First-principles data

According to r2SCAN meta-GGA, orthorhombic B₂WZr (space group Amm2, no. 38) has a stiffness matrix element C44 of 221 GPa, a stiffness matrix element C55 of 198 GPa and a stiffness matrix element C66 of 231 GPa.
According to r2SCAN+rVV10, monoclinic Ba₂SSe₃Si (space group P2₁/m, no. 11) has a ∂Eg/∂p of -14.2 meV/GPa, a calculated dE_g/d ln V of 0.41 eV, a calculated direct-gap volume deformation potential aV of 0.27 eV and a K of 28.6 GPa.
At the r2SCAN meta-GGA level, trigonal BiKO₆Te (space group P312, no. 149) shows an avg. Bader charge (K) of 0.90 e, an avg. Bader charge (Bi) of 2.60 e, an avg. Bader charge (Te) of 3.36 e and an avg. Bader charge (O) of -1.14 e.
According to r2SCAN+U+rVV10, V(BF4)2 (space group C2/m) has an elastic shear modulus of 11.3 GPa, a tensile modulus of 29.0 GPa, a lateral contraction ratio ν of 0.28, a theoretical density of 2.96 g/cm3, a K of 15.5 GPa and a Ranganathan–Ostoja-Starzewski anisotropy index of 4.5.